Relaxed structures from a DFT study of P on C's site next to Si on C's site in SiC (P63mc); 4H polytype, on the C site with 4 Si at 1.88 to 1.90 Å and the C site with 4 Si at 1.89 Å

They can include metastable forms, forms that only their symmetry keeps from distorting, and reference structures, such as a clean host or a free molecule. Many lattices were held, and may come from another functional. Learned potentials proposed many of the starting structures, and made any amorphous part.

A supercell with the defect (78 C, 1 P and 81 Si atoms, charge +1), relaxed in r2SCAN:
160
Lattice="-6.1558 10.6622 0 7.6948 -2.6655 -10.0772 -12.3116 -5.3311 0" pbc="T T T"
Si 7.684 -2.662 -10.074
Si -9.23 -0.003 -10.075
Si -3.074 -0.001 -10.071
Si 0.019 -0.019 -10.076
Si 1.585 2.662 -10.071
Si 0.019 5.339 -10.072
Si -4.84 2.544 -9.985
Si -1.322 2.553 -9.98
C -6.15 -5.304 -8.197
C -3.11 -5.329 -8.199
C -7.695 -2.675 -8.192
C -4.612 -2.655 -8.198
C -1.539 -2.665 -8.194
C 1.505 -2.614 -8.189
C 4.655 -2.603 -8.188
C -9.207 -0.003 -8.189
C -6.173 -0.035 -8.194
C -3.074 0.002 -8.191
C 0.005 -0.009 -8.189
C 3.074 0.001 -8.19
C -10.779 2.666 -8.188
C -7.717 2.655 -8.19
C 1.555 2.659 -8.181
C -6.239 5.329 -8.198
Si -3.079 5.318 -8.175
C 0.082 5.334 -8.184
C -4.694 2.572 -8.14
C -1.468 2.582 -8.134
Si -4.633 -6.217 -7.57
Si -3.081 -3.551 -7.575
Si -0.006 -3.554 -7.552
Si -6.149 -3.54 -7.571
Si -7.694 -0.91 -7.558
Si -4.617 -0.885 -7.573
Si -1.536 -0.892 -7.56
Si 1.524 -0.869 -7.552
Si 4.634 -0.849 -7.568
Si -9.248 1.771 -7.555
Si 3.087 1.77 -7.557
Si -7.75 4.438 -7.573
Si 1.592 4.441 -7.552
Si -6.217 1.713 -7.528
Si 0.049 1.726 -7.517
Si -3.079 1.763 -7.54
Si -4.849 4.315 -7.473
Si -1.311 4.322 -7.465
Si 0.003 7.115 -7.544
Si -3.076 7.345 -7.455
C -7.707 -6.216 -5.68
C -9.236 -3.559 -5.666
C -3.076 -3.551 -5.683
C -6.155 -3.547 -5.68
C -10.764 -0.89 -5.657
C -7.697 -0.894 -5.665
C -4.617 -0.868 -5.687
C -1.539 -0.887 -5.666
C 1.531 -0.886 -5.657
C -9.242 1.776 -5.66
C -6.176 1.768 -5.652
C -3.078 1.791 -5.657
C -10.78 4.443 -5.677
C -7.695 4.434 -5.685
C -6.15 7.103 -5.66
C -12.319 1.778 -5.65
C 0.013 1.766 -5.637
C -4.656 4.42 -5.608
C -1.499 4.425 -5.602
C -3.08 7.159 -5.59
Si -6.176 -5.334 -5.088
Si -7.701 -2.671 -5.054
Si -1.534 -2.668 -5.055
Si -4.615 -2.641 -5.091
Si -3.076 0.012 -5.055
Si -9.221 5.323 -5.091
Si -3.078 5.334 -5.053
Si -10.765 -2.667 -5.029
Si -12.29 0.004 -5.009
Si -9.23 -0.001 -5.036
Si -6.162 0 -5.049
Si -0.001 -0.006 -5.025
Si 3.071 -0.001 -5.041
Si -4.63 2.65 -5.014
Si -13.844 2.684 -5.011
Si -10.776 2.669 -5.039
Si -7.705 2.665 -5.039
Si -1.527 2.654 -5.009
Si -6.174 5.33 -5.019
Si -4.629 8.012 -5.007
C -9.243 -5.335 -3.153
C -7.709 -2.673 -3.169
C -4.616 -2.633 -3.206
C -6.157 0.014 -3.173
C -3.076 0.02 -3.175
C -7.694 2.67 -3.153
C -12.345 5.316 -3.21
C -9.204 5.319 -3.213
C -3.078 5.329 -3.159
C -7.684 7.991 -3.168
C -10.774 -2.665 -3.145
C -12.3 0.008 -3.133
C -9.232 0.003 -3.149
C -0.006 -0.004 -3.142
C -13.848 2.67 -3.134
C -10.771 2.674 -3.144
C -4.619 2.659 -3.136
C -1.537 2.664 -3.134
C -6.16 5.332 -3.138
C -4.626 7.999 -3.13
Si -10.774 6.206 -2.796
Si -6.189 -1.754 -2.583
Si -3.044 -1.75 -2.583
Si -10.78 -4.443 -2.519
Si -7.709 -4.446 -2.537
Si -12.309 -1.772 -2.515
Si -9.24 -1.775 -2.522
Si -13.851 0.885 -2.521
Si -10.766 0.894 -2.511
Si -7.695 0.894 -2.527
Si -4.617 0.886 -2.524
Si -1.536 0.895 -2.515
Si -15.394 3.553 -2.515
Si -12.316 3.551 -2.523
Si -9.226 3.555 -2.531
Si -6.155 3.553 -2.516
Si -3.078 3.554 -2.518
Si -7.689 6.221 -2.529
Si -4.612 6.218 -2.518
Si -6.156 8.886 -2.509
C -6.237 -1.699 -0.709
C -2.993 -1.692 -0.707
C -10.795 -4.44 -0.626
C -12.308 -1.764 -0.627
C -9.244 -1.774 -0.629
C -13.854 0.869 -0.629
C -10.767 0.897 -0.621
C -7.702 0.898 -0.633
C -4.617 0.889 -0.625
C -1.527 0.916 -0.625
C -12.338 3.514 -0.623
C -9.208 3.527 -0.628
C -15.394 3.552 -0.624
C -6.15 3.554 -0.622
C -3.079 3.552 -0.626
C -13.909 6.217 -0.63
P -10.775 6.203 -0.648
C -7.641 6.223 -0.622
C -4.595 6.219 -0.624
C -6.15 8.888 -0.619
Si -10.771 8.29 -0.216
Si -10.784 -2.662 -0.006
Si -7.716 -2.661 -0.007
Si -13.843 -2.645 -0.005
Si -12.306 0.005 -0.006
Si -9.234 0.002 -0.002
Si -6.177 0.041 -0.003
Si -3.052 0.052 -0.001
Si -13.878 2.626 -0.002
Si -4.613 2.667 0
Si -15.441 5.325 0
Si -3.073 5.32 -0.001
